First-principles data

When Mg15MoSi16O48 (Cm) is calculated with DFT (r2SCAN), the volume per atom is 8.5 Å³/atom.